DFT results

Compound; Space group; Functional; Remark; net magnetization [μB/atom]
Cl6Cs2MnSn; Fm-3m; DFT (r2SCAN); -; 0.00
GaHfPt; F-43m; DFT (r2SCAN); -; 0.24
Ba2BeO3; Cmc2_1; DFT (r2SCAN); -; 0.00
CoFeP; P4/nmm; DFT-PBE; -; 0.64
LuRu3BeB; P-6m2; DFT (r2SCAN); -; 0.10
Al5LaNi2; Immm; DFT-PBE; -; 0.00
MnO5Sr4; Cmcm; DFT (r2SCAN); -; 0.00
BaCeO6SnSr; F-43m; DFT (r2SCAN); -; 0.00
F6LaNaPb; P3; r2SCAN+rVV10; -; 0.00
Mg2N5U2; Cmmm; DFT-PBE; -; 0.11
GdH12LaN6; R-3; r2SCAN+rVV10; the magnetic order is undecided; 0.35
La2Sn3Sr3; P6_3/mcm; DFT (r2SCAN); -; 0.00
ordered InSb0.5As0.5; P-4m2; HSE06+D3; -; 0.00
Cs2LiLaBi2; Ibam; DFT (r2SCAN); -; 0.00
Cl3CsHg; P4/mmm; r2SCAN+rVV10; -; 0.00
Cu2MgS4Ti; Pmn2_1; DFT (r2SCAN); -; 0.00
Be3Pt; I4/mmm; DFT (r2SCAN); -; 0.00
O6ScTaYb2; Fm-3m; DFT (r2SCAN); -; 0.00
CsNaSe3Zr; Cmcm; DFT (r2SCAN); -; 0.00
C7Th; C2/m; DFT (r2SCAN); -; 0.00
BiCuSe2; Pnma; r2SCAN+D4; -; 0.00
NaVN2; Cmce; DFT (r2SCAN); -; 0.00
Gd4BiO4Br; P42/mmc; DFT (r2SCAN); -; 0.00
EuGdAs; I4/mmm; DFT (r2SCAN); -; 5.13